First-principles data

* Rh(C<sub>2</sub>H<sub>4</sub>)<sub>2</sub>(2,4-pentanedionate) adsorbed on Rh(211) with a precoverage of 7.3 CO per nm², 1.78 nm² cell, acac: acetylacetonate: rev-vdW-DF2 d(C_ads–Rh_surf), shortest 2.17 Å, d(O_ads–Rh_surf), shortest 2.10 Å, length of the longest Rh-C bond within the adsorbed species 2.13 Å, largest C-C bond length inside the adsorbate 1.50 Å, length of the longest Rh-O bond within the adsorbed species 2.13 Å, length of the longest C-O bond within the adsorbed species 1.35 Å
* interstitial C near the polar-face SiO<sub>2</sub>/4H-SiC interfaces, model 3, 0.6 Å into the amorphous SiO2 from interface 2, the C face, (000-1), of 4H-SiC against SiO2, bonded to 1 C + 1 O at charge +2, bonded to 1 C + 1 H + 1 O + 1 Si at charge -2: HSE06 (remark: one site in one model; the defect moves or rebonds away from this site) total spin magnetic moment (q = -1) 1 μ_B, C–O bond length, the shortest bond of the C atom, in charge state -1 1.245 Å, intrinsic atomic orbital charge, C atom, q = -1 0.60 e, maximum on-site spin moment from Hirshfeld partitioning, on Si, charge state -1 0.59 μ_B